Computed values

r2SCAN+rVV10 predicts that HgSnS (space group P3m1) has a nearest-neighbour Sn–S distance of 2.60 Å and a nearest-neighbour Hg–S distance of 3.55 Å.

r2SCAN predicts that Sc<sub>2</sub>O<sub>2</sub>(SeO<sub>3</sub>) (space group P2<sub>1</sub>/c) has an average frequency weighted by the Sc partial VDOS of 285 cm-1, an average frequency weighted by the Se partial VDOS of 261 cm-1 and an average frequency weighted by the O partial VDOS of 432 cm-1.

r2SCAN+rVV10 predicts that La<sub>4</sub>N<sub>2</sub>Te<sub>3</sub> (space group Pnma) (300 K) has a frequency at which the normalised accumulated lattice thermal conductivity reaches 50% of 34 cm-1 and a frequency at which the normalised accumulated lattice thermal conductivity reaches 90% of 314 cm-1.

r2SCAN+rVV10 gives WO<sub>2</sub>F<sub>2</sub> (space group Cmcm) (600 K) a frequency at 50% cumulative lattice thermal conductivity for 100 nm grains of 119 cm-1 and a frequency at 90% cumulative lattice thermal conductivity for 100 nm grains of 826 cm-1.